DFT results

A (0001) thin film of magnesium metastannate (MgSnO3) (about 10 Å thick, with Cd for the outermost Mg) was studied in revPBE+D3, where its electron affinity equals 3.46 eV.